First-principles data

We ran HSE06 on KMgCuSe2 [P2/c] and found that its calculated smallest direct gap is 3.454 eV.